crystal; symmetry; system; functional; remark; result
MgZnSe2; P-4m2; In on Zn's site, an ordered alloy; DD-RSH-CAM; "a lower state may be missing; a charge may not be stable; this method missed its lab check on levels"; luminescence band width at 300 K for capture of a hole by the defect with charge 0 0.41 eV
substitutional Zn on an Si site near the amorphous SiO2/amorphous InGaZnO4 interface; -; site in the amorphous SiO2 film, 1.1 Å off interface 1, CN = 4 (O); HSE06 hybrid DFT; "one site in one model; involves a charge at which the stack's own anions bond to each other; not converged with the cell's size; this method missed its lab check"; "thermodynamic transition level ε(+2/+1) relative to the valence band maximum of amorphous InGaZnO4 0.07 eV; trap depth below the conduction band of amorphous InGaZnO4, +2/+1 transition 2.56 eV; thermodynamic transition level ε(+2/+1) relative to the valence band maximum of amorphous SiO2 0.52 eV; trap depth below the conduction band of amorphous SiO2, +2/+1 transition 6.96 eV"
amorphous indium gallium zinc oxide with an atomic ratio of In:Ga:Zn = 3:1:1; -; "Zn atom (bonded to 4 O; 2.68 Å from the defect) at interstitial H (charge +1; as a hydroxyl; nearest metals Ga at 2.4 Å, Zn at 2.4 Å, Zn at 2.7 Å, In at 3.0 Å and In at 3.2 Å)"; r2SCAN meta-GGA; "not checked against measurements; a learned potential made the glass; without the cell's charged background, about 0.2 eV higher per unit of positive charge; with the core hole its sign may differ"; "Zn 1s BE shift (initial state only) vs. mean Zn BE of the defect-free film -0.23 eV; change in the atom's initial-state Zn 1s binding energy on introducing the defect 0.21 eV"
bare monoclinic HfO2(001); -; "surface Hf atom (bonded to 4 O, and to 2 C of the adsorbate; 0.8 Å below the adsorbate-free surface's top heavy atom) beside intact adsorbed RuCp2, coverage 0.95 per nm²"; r²SCAN+rVV10; "the surface is metastable, as it has a lower form; a bond of the surface opens"; "d_min(Hf–O) 1.92 Å; longest Hf-O bond distance 2.10 Å; min. Hf-C bond length (C in adsorbate) 2.59 Å; Hf-C bond length to adsorbate (max) 2.67 Å"
amorphous In-Ga-Zn oxide (In:Ga:Zn = 2:1:2); -; "Zn atom (neighbours O at 1.90, 1.97 and 1.99 Å; H at 1.84 Å; nearest metal In at 2.97 Å; 1.84 Å from the defect) at an O vacancy holding two H (charge +2; as one H on metal and a hydroxyl; the missing O was bonded to 3 In and 1 Zn; nearest metals Zn at 1.9 Å, In at 2.1 Å, In at 2.2 Å, Ga at 3.7 Å and In at 3.8 Å)"; r2SCAN meta-GGA; "not checked against measurements; a learned potential made the glass; without the cell's charged background, about 0.2 eV higher per unit of positive charge; with the core hole its sign may differ"; "Zn 1s BE shift (initial state only) vs. mean Zn BE of the defect-free film 0.98 eV; change in the atom's initial-state Zn 1s binding energy on introducing the defect 0.81 eV"
α-cristobalite SiO2(101) with 2.4 OSiMe3 and 2.4 OH per nm²; -; "C atom (in a molecule with no bond to the surface; bonded to 2 H, C and Si) of intact adsorbed Si(nPr)(OMe)3, coverage 0.61 per nm²"; HSE06 ΔSCF on r²SCAN+rVV10 geometries; "its lab check passed, but had no case like this; one of several forms of this termination"; C 1s BE (vs. E_vac of the adsorbate-free surface, one-point calibration to experiment) 289.52 eV
amorphous InGaO_x (In/Ga = 1/5); -; "O atom (bonded to 1 In and 2 Ga; 2.77 Å from the defect) at an O vacancy (charge +2; the missing O was bonded to 3 Ga; nearest metals Ga at 1.6 Å, Ga at 2.0 Å, Ga at 2.1 Å, In at 2.9 Å and Ga at 3.6 Å)"; LAK on r²SCAN geometries; "such values missed their lab check; a learned potential made the glass"; C_Q (e²qQ/h) of ¹⁷O 5.38 MHz
gaseous W(OH)2; -; name: dihydroxotungsten; G0W0@ωB97X-D3(BJ)//ωB97X-D3(BJ); "not checked against measurements; a ground state's spin is unsure"; "EB of occupied level 1 (numbered from the HOMO, degenerate levels grouped) 6.6 eV; EB of occupied level 2 (numbered from the HOMO, degenerate levels grouped) 8.0 eV; EB of occupied level 3 (numbered from the HOMO, degenerate levels grouped) 8.1 eV; EB of occupied level 4 (numbered from the HOMO, degenerate levels grouped) 12.6 eV; EB of occupied level 5 (numbered from the HOMO, degenerate levels grouped) 13.6 eV; EB of occupied level 6 (numbered from the HOMO, degenerate levels grouped) 16.9 eV"
transition state for H diffusion into Mo(111); -; H coverage 9.7 nm⁻² (5 per cell), least strongly bound atom between its lowest-energy surface and subsurface (depth ≤ 2.15 Å) sites, others stay on the surface; rev-vdW-DF2; -; "ν⊥(H) (lower of two modes perpendicular to the path, fixed host) 1290 cm⁻¹; H vibrational frequency (higher of two transverse modes, frozen lattice) 1869 cm⁻¹"
β-Si3N4(0001) (NH2: 6.0 nm⁻², NH: 6.0 nm⁻²); -; "band of the symmetric N-H stretch of weakly hydrogen-bonded NH2 bonded to Hf and Si (the higher in wavenumber of 2 such; one mode per cell) at the reacting site after the step N-HfCl2(NH2)* + NH3 → N-HfCl(NH2)2* + HCl (earlier: HfCl4 binds at N-H and loses Cl as HCl, then NH3 replaces the grafted group's Cl with NH2, releasing HCl), computational cell 1.5 nm² in area"; r²SCAN+rVV10; "such values missed their lab check in r2SCAN+rVV10; the product may have lower forms"; "harmonic frequency 3498 cm⁻¹; harmonic wavenumber after deuteration (H → D) 2529 cm⁻¹"
Al; Fm-3m; Br interstitial defect, P_HBr = P_H2 = 1 bar, solid solution only, compounds not considered; PBEsol on rescaled r²SCAN geometries; "not checked against measurements; the small cell strains the interstitial, raising its energy"; "log₁₀ solubility of Br (Br/host atomic ratio) at 100 °C -65.4; log₁₀ solubility of Br (Br/host atomic ratio) at 400 °C -38.5; log₁₀ solubility of Br (Br/host atomic ratio) at 800 °C -25.9"
amorphous GaZnO_x (Ga/Zn = 1/1); -; "O atom (bonded to 2 Ga and 1 Zn; 3.55 Å from the defect) at an O vacancy holding one H (charge +1; as H on metal; the missing O was bonded to 1 Ga and 2 Zn; nearest metals Zn at 1.6 Å, Zn at 1.9 Å, Ga at 2.8 Å, Ga at 3.2 Å and Ga at 3.4 Å)"; r2SCAN meta-GGA; "not checked against measurements; a learned potential made the glass; includes a lasting rearrangement of the glass; without the cell's charged background, about 0.2 eV higher per unit of positive charge; with the core hole its sign may differ"; "O 1s BE shift (initial state only) vs. mean O BE of the defect-free film 0.26 eV; change in the atom's initial-state O 1s binding energy on introducing the defect 0.00 eV"